Simulation summary

low-density amorphous InGaZnO4 (5.53 g/cm³), Ga atom (bonded to 4 O; 3.78 Å from the defect) at an O vacancy (charge +2; the missing O was bonded to 1 In, 1 Ga and 2 Zn; nearest metals Ga at 2.4 Å, In at 2.5 Å, Zn at 2.5 Å, Zn at 2.8 Å and Ga at 3.2 Å)
functional: DFT (r2SCAN)
remark: such values missed their lab check; a learned potential made the glass
quadrupole coupling C_Q of ⁷¹Ga: 25.0 MHz
field-gradient asymmetry η: 0.72